Calculations on one triplet O2 molecule in amorphous SiOCN (hydrogen content 11 at.%, cell composition Si40O40N18C10H14) (lowest-energy interstitial site of one cell, centre 3.26 Å from the nearest pristine host atom, shortest contact with the host O···H 2.99 Å, static configuration) with r²SCAN+rVV10 (remark: the glass is a bond-switching model; the search can miss sites where the gas takes an electron or reacts) yield a harmonic wavenumber of the guest with the glass held still (highest mode) of 1640 cm-1, a harmonic wavenumber of the guest with the glass held still (2nd highest mode) of 80 cm-1, a harmonic wavenumber of the guest with the glass held still (3rd highest mode) of 70 cm-1, a harmonic wavenumber of the guest with the glass held still (4th highest mode) of 60 cm-1 and a harmonic wavenumber of the guest with the glass held still (5th highest mode) of 40 cm-1.
With r²SCAN+rVV10, we obtain for one H2O molecule in amorphous phase of InGaZnO4 (lowest-energy interstitial site of one cell, centre 2.33 Å from the nearest pristine host atom, shortest contact with the host H···O 1.48 Å, static configuration) (remark: a learned potential made the glass; bonds of the glass change; for the intact gas, which may also react with the glass) a harmonic wavenumber of the guest with the glass held still (highest mode) of 3140 cm-1, a harmonic wavenumber of the guest with the glass held still (2nd highest mode) of 2330 cm-1, a harmonic wavenumber of the guest with the glass held still (3rd highest mode) of 1680 cm-1, a harmonic wavenumber of the guest with the glass held still (4th highest mode) of 1120 cm-1, a harmonic wavenumber of the guest with the glass held still (5th highest mode) of 950 cm-1 and a harmonic wavenumber of the guest with the glass held still (6th highest mode) of 790 cm-1.
Calculations on one HCl molecule in p-OSG (SiCOH) with 2 CH3 per 3 Si (cell composition Si27C18O45H54) (lowest-energy interstitial site of one cell, centre 2.9 Å from the nearest pristine host atom, shortest contact with the host H···O 1.89 Å, static configuration) with r²SCAN+rVV10 (remark: the glass is a bond-switching model) yield a harmonic wavenumber of the guest with the glass held still (highest mode) of 2670 cm-1, a harmonic wavenumber of the guest with the glass held still (2nd highest mode) of 500 cm-1, a harmonic wavenumber of the guest with the glass held still (3rd highest mode) of 390 cm-1, a harmonic wavenumber of the guest with the glass held still (4th highest mode) of 100 cm-1, a harmonic wavenumber of the guest with the glass held still (5th highest mode) of 50 cm-1 and a harmonic wavenumber of the guest with the glass held still (6th highest mode) of 30 cm-1.
Calculations on one He atom in amorphous SiBCN (hydrogen content 8 at.%, cell composition Si28B24N54C8H10) (lowest-energy interstitial site of one cell, centre 3.03 Å from the nearest pristine host atom, shortest contact with the host He···H 3.03 Å, static configuration) with r²SCAN+rVV10 (remark: the glass is a bond-switching model) yield a harmonic wavenumber of the guest with the glass held still (highest mode) of 110 cm-1.
Calculations on one H2 molecule in amorphous ZrO2 (at one cell's bottleneck, in a ring of 4 Zr and 4 O atoms, centred 0.64 Å from the nearest atom of the undisturbed glass, closest contact H to O 1.90 Å, at the transition state) with r²SCAN+rVV10 (remark: a learned potential made the glass; bonds of the glass change; for the intact gas, which may also react with the glass) yield a harmonic wavenumber of the guest with the glass held still (highest mode) of 3940 cm-1, a harmonic wavenumber of the guest with the glass held still (2nd highest mode) of 1210 cm-1, a harmonic wavenumber of the guest with the glass held still (3rd highest mode) of 980 cm-1, a harmonic wavenumber of the guest with the glass held still (4th highest mode) of 890 cm-1 and a harmonic wavenumber of the guest with the glass held still (5th highest mode) of 590 cm-1.
Calculations on one CH4 molecule in phosphorus-doped oxide (PSG) with 1 P per 8 Si (Si32P4O74 cell) (transition state for passage through the bottleneck of one cell (ring of 7 Si, 2 P and 9 O), centred 1.8 Å from the nearest atom of the undeformed glass, tightest contact H to O at 2.02 Å) with r²SCAN+rVV10 (remark: the glass is a bond-switching model) yield a harmonic wavenumber of the guest with the glass held still (highest mode) of 3350 cm-1, a harmonic wavenumber of the guest with the glass held still (2nd highest mode) of 3220 cm-1, a harmonic wavenumber of the guest with the glass held still (3rd highest mode) of 3190 cm-1, a harmonic wavenumber of the guest with the glass held still (4th highest mode) of 3080 cm-1, a harmonic wavenumber of the guest with the glass held still (5th highest mode) of 1620 cm-1 and a harmonic wavenumber of the guest with the glass held still (6th highest mode) of 1550 cm-1.
Calculations on one CH4 molecule in hydrogenated amorphous silicon carbonitride (SiCN:H) with 39% H (modelled as Si36N22C28H54) (at one cell's bottleneck, centred 1.97 Å from the nearest atom of the undisturbed glass, closest contact H to H 1.70 Å, at the transition state) with r²SCAN+rVV10 (remark: the glass is a bond-switching model) yield a harmonic wavenumber of the guest with the glass held still (7th highest mode) of 1350 cm-1, a harmonic wavenumber of the guest with the glass held still (8th highest mode) of 1340 cm-1, a harmonic wavenumber of the guest with the glass held still (9th highest mode) of 1300 cm-1, a harmonic wavenumber of the guest with the glass held still (10th highest mode) of 540 cm-1, a harmonic wavenumber of the guest with the glass held still (11th highest mode) of 370 cm-1 and a harmonic wavenumber of the guest with the glass held still (12th highest mode) of 340 cm-1.
With r²SCAN+rVV10, we obtain for one Ne atom in amorphous phase of Nb2O5 (lowest-energy interstitial site of one cell, centre 2.89 Å from the nearest pristine host atom, shortest contact with the host Ne···O 2.91 Å, static configuration) (remark: a learned potential made the glass) a harmonic wavenumber of the guest with the glass held still (highest mode) of 90 cm-1, a harmonic wavenumber of the guest with the glass held still (2nd highest mode) of 60 cm-1 and a harmonic wavenumber of the guest with the glass held still (3rd highest mode) of 30 cm-1.
With r²SCAN+rVV10, we obtain for one Kr atom in amorphous phase of Si2N2O (at one cell's bottleneck, in a ring of 6 Si, 3 N and 3 O atoms, centred 1.46 Å from the nearest atom of the undisturbed glass, closest contact Kr to Si 2.24 Å, at the transition state) (remark: a learned potential made the glass; bonds of the glass change) a harmonic wavenumber of the guest with the glass held still (highest mode) of 290 cm-1 and a harmonic wavenumber of the guest with the glass held still (2nd highest mode) of 190 cm-1.
Calculations on one H2O molecule in amorphous phase of AlN (lowest-energy interstitial site of one cell, centre 2.48 Å from the nearest pristine host atom, shortest contact with the host H···N 1.62 Å, static configuration) with r²SCAN+rVV10 (remark: a learned potential made the glass; bonds of the glass change; for the intact gas, which may also react with the glass) yield a harmonic wavenumber of the guest with the glass held still (7th highest mode) of 460 cm-1, a harmonic wavenumber of the guest with the glass held still (8th highest mode) of 320 cm-1 and a harmonic wavenumber of the guest with the glass held still (9th highest mode) of 260 cm-1.
With r²SCAN+rVV10, we obtain for one Ne atom in a-SiN:H with 20 at.% H (Si44N62H26 model) (saddle-point configuration at the bottleneck of a single glass model, ring made of 8 Si and 8 N, centered 1.87 Å from the nearest atom of the undeformed glass, closest gas–glass pair Ne–H at 2.12 Å) (remark: the glass is a bond-switching model; the barrier is only a lower bound for its path; the top is approximate, as no saddle converged) a harmonic wavenumber of the guest with the glass held still (highest mode) of 320 cm-1 and a harmonic wavenumber of the guest with the glass held still (2nd highest mode) of 250 cm-1.
Calculations on one Cl2 molecule in amorphous silicon oxycarbide with 9% C and no H (modelled as Si42C10O64) (at one cell's bottleneck, in a ring of 12 Si, 2 C and 10 O atoms, centred 2.88 Å from the nearest atom of the undisturbed glass, closest contact Cl to O 2.93 Å, at the transition state) with r²SCAN+rVV10 (remark: the glass is a bond-switching model; for the intact gas, which may also react with the glass; the top is approximate, as no saddle converged) yield a harmonic wavenumber of the guest with the glass held still (highest mode) of 560 cm-1, a harmonic wavenumber of the guest with the glass held still (2nd highest mode) of 160 cm-1, a harmonic wavenumber of the guest with the glass held still (3rd highest mode) of 100 cm-1, a harmonic wavenumber of the guest with the glass held still (4th highest mode) of 80 cm-1 and a harmonic wavenumber of the guest with the glass held still (5th highest mode) of 50 cm-1.
With r²SCAN+rVV10, we obtain for one H2 molecule in organosilicate glass (SiCOH) with 25% of its bridges as Si-CH2-Si (Si32C16O48H32 model) (most favorable site in one cell, center to nearest glass atom 2.77 Å before insertion, shortest contact after insertion 2.72 Å for H–H, no thermal motion) (remark: the glass is a bond-switching model) a harmonic wavenumber of the guest with the glass held still (highest mode) of 4350 cm-1, a harmonic wavenumber of the guest with the glass held still (2nd highest mode) of 230 cm-1, a harmonic wavenumber of the guest with the glass held still (3rd highest mode) of 180 cm-1 and a harmonic wavenumber of the guest with the glass held still (4th highest mode) of 140 cm-1.
With r²SCAN+rVV10, we obtain for one CH4 molecule in amorphous phase of SiO2 (guest at the saddle point in one glass model's migration bottleneck, inside a ring with 8 Si and 8 O members, centred 2.02 Å from the nearest atom before gas insertion, tightest contact H to O 2.14 Å) (remark: a learned potential made the glass) a harmonic wavenumber of the guest with the glass held still (highest mode) of 3300 cm-1, a harmonic wavenumber of the guest with the glass held still (2nd highest mode) of 3220 cm-1, a harmonic wavenumber of the guest with the glass held still (3rd highest mode) of 3190 cm-1, a harmonic wavenumber of the guest with the glass held still (4th highest mode) of 3080 cm-1, a harmonic wavenumber of the guest with the glass held still (5th highest mode) of 1570 cm-1 and a harmonic wavenumber of the guest with the glass held still (6th highest mode) of 1540 cm-1.
Calculations on one NH3 molecule in OH-containing amorphous SiO2 (OH/Si molar ratio 1/6, cell composition Si36O75H6) (lowest-energy interstitial site of one cell, centre 2.26 Å from the nearest pristine host atom, shortest contact with the host N···H 1.55 Å, static configuration) with r²SCAN+rVV10 (remark: the glass is a bond-switching model) yield a harmonic wavenumber of the guest with the glass held still (highest mode) of 3580 cm-1, a harmonic wavenumber of the guest with the glass held still (2nd highest mode) of 3540 cm-1, a harmonic wavenumber of the guest with the glass held still (3rd highest mode) of 3430 cm-1, a harmonic wavenumber of the guest with the glass held still (4th highest mode) of 1640 cm-1, a harmonic wavenumber of the guest with the glass held still (5th highest mode) of 1610 cm-1 and a harmonic wavenumber of the guest with the glass held still (6th highest mode) of 1120 cm-1.
With r²SCAN+rVV10, we obtain for one H2 molecule in amorphous TiSi2O6 (at one cell's bottleneck, in a ring of 3 Ti, 4 Si and 7 O atoms, centred 2.22 Å from the nearest atom of the undisturbed glass, closest contact H to O 2.05 Å, at the transition state) (remark: a learned potential made the glass) a harmonic wavenumber of the guest with the glass held still (highest mode) of 4400 cm-1, a harmonic wavenumber of the guest with the glass held still (2nd highest mode) of 740 cm-1, a harmonic wavenumber of the guest with the glass held still (3rd highest mode) of 640 cm-1, a harmonic wavenumber of the guest with the glass held still (4th highest mode) of 550 cm-1 and a harmonic wavenumber of the guest with the glass held still (5th highest mode) of 290 cm-1.
Calculations on one CH4 molecule in Si28B6P4O75 glass (a borophosphosilicate with Si, B and P in the atomic proportions 14:3:2) (at the saddle point of the hop through one cell's limiting aperture, centered 2.88 Å from the closest atom of the undeformed glass, nearest contact H–O 2.45 Å) with r²SCAN+rVV10 (remark: the glass is a bond-switching model; bonds of the glass change; the gas only turns or shifts at the saddle; counted from a lower form of the glass) yield a harmonic wavenumber of the guest with the glass held still (highest mode) of 3210 cm-1, a harmonic wavenumber of the guest with the glass held still (2nd highest mode) of 3150 cm-1, a harmonic wavenumber of the guest with the glass held still (3rd highest mode) of 3140 cm-1, a harmonic wavenumber of the guest with the glass held still (4th highest mode) of 3040 cm-1, a harmonic wavenumber of the guest with the glass held still (5th highest mode) of 1540 cm-1 and a harmonic wavenumber of the guest with the glass held still (6th highest mode) of 1530 cm-1.
Calculations on one CO2 molecule in amorphous phase of Si4O5N2 (at one cell's bottleneck, in a ring of 7 Si, 3 N and 4 O atoms, centred 2.2 Å from the nearest atom of the undisturbed glass, closest contact O to O 2.42 Å, at the transition state) with r²SCAN+rVV10 (remark: a learned potential made the glass; for the intact gas, which may also react with the glass) yield a harmonic wavenumber of the guest with the glass held still (highest mode) of 2420 cm-1, a harmonic wavenumber of the guest with the glass held still (2nd highest mode) of 1350 cm-1, a harmonic wavenumber of the guest with the glass held still (3rd highest mode) of 610 cm-1, a harmonic wavenumber of the guest with the glass held still (4th highest mode) of 530 cm-1, a harmonic wavenumber of the guest with the glass held still (5th highest mode) of 350 cm-1 and a harmonic wavenumber of the guest with the glass held still (6th highest mode) of 340 cm-1.
With r²SCAN+rVV10, we obtain for one CO molecule in a-C:H network whose H atomic fraction is 36% (represented by C96H54) (lowest-energy interstitial site of one cell, centre 2.64 Å from the nearest pristine host atom, shortest contact with the host O···H 2.67 Å, static configuration) (remark: the glass is a bond-switching model; for the intact gas, which may also react with the glass) a harmonic wavenumber of the guest with the glass held still (highest mode) of 2170 cm-1, a harmonic wavenumber of the guest with the glass held still (2nd highest mode) of 110 cm-1, a harmonic wavenumber of the guest with the glass held still (3rd highest mode) of 90 cm-1, a harmonic wavenumber of the guest with the glass held still (4th highest mode) of 80 cm-1, a harmonic wavenumber of the guest with the glass held still (5th highest mode) of 50 cm-1 and a harmonic wavenumber of the guest with the glass held still (6th highest mode) of 40 cm-1.
Calculations on one NO molecule in amorphous SiC:H with a hydrogen content of 42 at.% (simulation cell Si40C44H60) (at the saddle point of the hop through one cell's limiting aperture, centered 1.61 Å from the closest atom of the undeformed glass, nearest contact N–H 1.92 Å) with r²SCAN+rVV10 (remark: the glass is a bond-switching model; the search can miss sites where the gas takes an electron or reacts; for the intact gas, which may also react with the glass) yield a harmonic wavenumber of the guest with the glass held still (highest mode) of 1880 cm-1, a harmonic wavenumber of the guest with the glass held still (2nd highest mode) of 260 cm-1, a harmonic wavenumber of the guest with the glass held still (3rd highest mode) of 240 cm-1, a harmonic wavenumber of the guest with the glass held still (4th highest mode) of 200 cm-1 and a harmonic wavenumber of the guest with the glass held still (5th highest mode) of 160 cm-1.
With r²SCAN+rVV10, we obtain for one H2 molecule in amorphous phase of Al2O3 (guest at the saddle point in one glass model's migration bottleneck, inside a ring with 4 Al and 4 O members, centred 1.88 Å from the nearest atom before gas insertion, tightest contact H to O 1.99 Å) (remark: a learned potential made the glass) a harmonic wavenumber of the guest with the glass held still (highest mode) of 4320 cm-1, a harmonic wavenumber of the guest with the glass held still (2nd highest mode) of 1220 cm-1, a harmonic wavenumber of the guest with the glass held still (3rd highest mode) of 1000 cm-1, a harmonic wavenumber of the guest with the glass held still (4th highest mode) of 820 cm-1 and a harmonic wavenumber of the guest with the glass held still (5th highest mode) of 650 cm-1.
With r²SCAN+rVV10, we obtain for one triplet O2 molecule in amorphous phase of HfSiO4 (most favorable site in one cell, center to nearest glass atom 2.65 Å before insertion, shortest contact after insertion 2.74 Å for O–O, no thermal motion) (remark: a learned potential made the glass; the search can miss sites where the gas takes an electron or reacts) a harmonic wavenumber of the guest with the glass held still (highest mode) of 1640 cm-1, a harmonic wavenumber of the guest with the glass held still (2nd highest mode) of 170 cm-1, a harmonic wavenumber of the guest with the glass held still (3rd highest mode) of 170 cm-1, a harmonic wavenumber of the guest with the glass held still (4th highest mode) of 130 cm-1, a harmonic wavenumber of the guest with the glass held still (5th highest mode) of 100 cm-1 and a harmonic wavenumber of the guest with the glass held still (6th highest mode) of 70 cm-1.
Calculations on one NH3 molecule in hydrogenated amorphous silicon, with 10% H (modelled as H12Si108) (at one cell's bottleneck, in a ring of 17 Si atoms, centred 0.81 Å from the nearest atom of the undisturbed glass, closest contact H to H 1.64 Å, at the transition state) with r²SCAN+rVV10 (remark: a learned potential made the glass; for the intact gas, which may also react with the glass) yield a harmonic wavenumber of the guest with the glass held still (7th highest mode) of 780 cm-1, a harmonic wavenumber of the guest with the glass held still (8th highest mode) of 700 cm-1, a harmonic wavenumber of the guest with the glass held still (9th highest mode) of 460 cm-1, a harmonic wavenumber of the guest with the glass held still (10th highest mode) of 290 cm-1 and a harmonic wavenumber of the guest with the glass held still (11th highest mode) of 180 cm-1.
Calculations on one NH3 molecule in F-doped silicon oxide (SiOF) with 7 at.% F (amorphous Si36F8O68 model) (lowest-energy interstitial site of one cell, centre 2.32 Å from the nearest pristine host atom, shortest contact with the host H···F 2.00 Å, static configuration) with r²SCAN+rVV10 (remark: the glass is a bond-switching model) yield a harmonic wavenumber of the guest with the glass held still (highest mode) of 3540 cm-1, a harmonic wavenumber of the guest with the glass held still (2nd highest mode) of 3520 cm-1, a harmonic wavenumber of the guest with the glass held still (3rd highest mode) of 3410 cm-1, a harmonic wavenumber of the guest with the glass held still (4th highest mode) of 1630 cm-1, a harmonic wavenumber of the guest with the glass held still (5th highest mode) of 1620 cm-1 and a harmonic wavenumber of the guest with the glass held still (6th highest mode) of 1310 cm-1.
Calculations on one Kr atom in hydrogenated amorphous SiCN with 21 atomic percent hydrogen (simulated as Si46N32C26H28) (lowest-energy interstitial site of one cell, centre 2.08 Å from the nearest pristine host atom, shortest contact with the host Kr···H 2.63 Å, static configuration) with r²SCAN+rVV10 (remark: the glass is a bond-switching model; bonds of the glass change) yield a harmonic wavenumber of the guest with the glass held still (highest mode) of 90 cm-1, a harmonic wavenumber of the guest with the glass held still (2nd highest mode) of 60 cm-1 and a harmonic wavenumber of the guest with the glass held still (3rd highest mode) of 40 cm-1.
Calculations on one H2O molecule in amorphous phase of Ta2O5 (lowest-energy interstitial site of one cell, centre 2.3 Å from the nearest pristine host atom, shortest contact with the host H···O 1.75 Å, static configuration) with r²SCAN+rVV10 (remark: a learned potential made the glass; for the intact gas, which may also react with the glass) yield a harmonic wavenumber of the guest with the glass held still (highest mode) of 3390 cm-1, a harmonic wavenumber of the guest with the glass held still (2nd highest mode) of 3280 cm-1, a harmonic wavenumber of the guest with the glass held still (3rd highest mode) of 1580 cm-1, a harmonic wavenumber of the guest with the glass held still (4th highest mode) of 880 cm-1, a harmonic wavenumber of the guest with the glass held still (5th highest mode) of 730 cm-1 and a harmonic wavenumber of the guest with the glass held still (6th highest mode) of 560 cm-1.
With r²SCAN+rVV10, we obtain for one He atom in amorphous phase of Al2SiO5 (transition state for passage through the bottleneck of one cell (ring of 3 Al, 3 Si and 6 O), centred 1.71 Å from the nearest atom of the undeformed glass, tightest contact He to O at 2.24 Å) (remark: a learned potential made the glass) a harmonic wavenumber of the guest with the glass held still (highest mode) of 610 cm-1 and a harmonic wavenumber of the guest with the glass held still (2nd highest mode) of 360 cm-1.
Calculations on one H2O molecule in a-SiO_x with x = 1.75 (simulation cell: Si40O70) (guest at the saddle point in one glass model's migration bottleneck, inside a ring with 7 Si and 6 O members, centred 1.98 Å from the nearest atom before gas insertion, tightest contact H to O 1.80 Å) with r²SCAN+rVV10 (remark: the glass is a bond-switching model) yield a harmonic wavenumber of the guest with the glass held still (highest mode) of 3780 cm-1, a harmonic wavenumber of the guest with the glass held still (2nd highest mode) of 3690 cm-1, a harmonic wavenumber of the guest with the glass held still (3rd highest mode) of 1650 cm-1, a harmonic wavenumber of the guest with the glass held still (4th highest mode) of 510 cm-1, a harmonic wavenumber of the guest with the glass held still (5th highest mode) of 460 cm-1 and a harmonic wavenumber of the guest with the glass held still (6th highest mode) of 380 cm-1.
With r²SCAN+rVV10, we obtain for one Cl2 molecule in sp²-bonded amorphous BN (lowest-energy interstitial site of one cell, centre 3.2 Å from the nearest pristine host atom, shortest contact with the host Cl···N 2.85 Å, static configuration) (remark: the glass is a bond-switching model; for the intact gas, which may also react with the glass) a harmonic wavenumber of the guest with the glass held still (highest mode) of 420 cm-1, a harmonic wavenumber of the guest with the glass held still (2nd highest mode) of 140 cm-1, a harmonic wavenumber of the guest with the glass held still (3rd highest mode) of 130 cm-1, a harmonic wavenumber of the guest with the glass held still (4th highest mode) of 100 cm-1, a harmonic wavenumber of the guest with the glass held still (5th highest mode) of 70 cm-1 and a harmonic wavenumber of the guest with the glass held still (6th highest mode) of 60 cm-1.
Calculations on one H2O molecule in amorphous phase of Al3O3N (lowest-energy interstitial site of one cell, centre 1.6 Å from the nearest pristine host atom, shortest contact with the host H···O 1.52 Å, static configuration) with r²SCAN+rVV10 (remark: a learned potential made the glass; bonds of the glass change; for the intact gas, which may also react with the glass) yield a harmonic wavenumber of the guest with the glass held still (7th highest mode) of 500 cm-1, a harmonic wavenumber of the guest with the glass held still (8th highest mode) of 370 cm-1 and a harmonic wavenumber of the guest with the glass held still (9th highest mode) of 260 cm-1.